{"formula": "monoclinic SSc2Se2", "sg": "C2/m, monoclinic", "xc": "GLLB-SC", "theoretical difference between the direct and fundamental band gaps (GLLB-SC) [eV]": 0.75}
{"formula": "tetragonal osmium germanide (Os2Ge3)", "sg": "P-4c2, tetragonal", "xc": "GLLB-SC", "theoretical difference between the direct and fundamental band gaps (GLLB-SC) [eV]": 0.00}
{"formula": "orthorhombic AlSbTeZn", "sg": "Pmn21, orthorhombic", "xc": "GLLB-SC", "theoretical difference between the direct and fundamental band gaps (GLLB-SC) [eV]": 0.00}
{"formula": "rhombohedral strontium scandium oxide (Sr3Sc4O9)", "sg": "R3, rhombohedral", "xc": "GLLB-SC", "theoretical difference between the direct and fundamental band gaps (GLLB-SC) [eV]": 0.00}
{"formula": "tetragonal Cd3Mg2S4Te", "sg": "I-4m2, tetragonal", "xc": "GLLB-SC", "theoretical difference between the direct and fundamental band gaps (GLLB-SC) [eV]": 0.14}
{"formula": "cubic As4Se8Si", "sg": "F-43m, cubic", "xc": "GLLB-SC", "theoretical difference between the direct and fundamental band gaps (GLLB-SC) [eV]": 0.65}
{"formula": "orthorhombic SeSi2", "sg": "Cmcm, orthorhombic", "xc": "GLLB-SC", "theoretical difference between the direct and fundamental band gaps (GLLB-SC) [eV]": 0.00}